Mg2Tl (P-62m): calculated and measured properties

Lattice constant a: calculated: DFT-r2SCAN 8.125 Å | measured: 8.083 Å (Fe2P type, powder, Guinier X-ray diffraction)
Lattice constant c: calculated: DFT-r2SCAN 3.631 Å | measured: 3.68 Å (Fe2P type, powder, Guinier X-ray diffraction)